Calculated properties

Task: estimate the r2SCAN meta-GGA result for Y₄ScAu₅ (No. 123).
Answer: lattice constant a 3.561 Å, lattice constant c 17.59 Å, density 10.31 g/cm³, mean distance to the nearest neighbour 3.050 Å and shortest distance between two atoms 2.952 Å